Calculated properties

Compound	Symmetry	Case	Method	Remark	Binding energy to the dislocation (positive if they attract, Fermi level at mid-gap, charge 0 at the core and +1 in the bulk) [eV]
silicon	No. 227	B interstitial at the 90° Shockley partial dislocation, Burgers vector 1/6⟨112⟩, line along ⟨110⟩, glide plane (111), core structure: glide set, with the single-period reconstruction, one defect per 15.4 Å of line	dielectric-dependent r2SCAN hybrid on r2SCAN geometries	the same calculation in r2SCAN missed its lab check	2.20